Q: What does HSE06+D3(BJ) give for S_O near the a-HfO2/monolayer MoS2 interface (1.4 Å into the amorphous HfO2 from interface 2, at a site bonded to 3 Hf) (remark: one site in one model; one charge is only metastable; the glass itself may hold the carrier; includes a wider rearrangement of the stack; not converged with the cell's size; an unsure charge correction; its depth differs with its charge; this method missed its lab check; includes rebonding)?
A: The Franck–Condon level for the +5 → +4 charge change, measured up from the VBM of monolayer MoS2 is 1.24 eV, the reorganisation energy released in charge state +4 after vertical charge transition from +5 is 1.34 eV and the mass-weighted distortion ΔQ (+5/+4) is 21.6 amu^½ Å.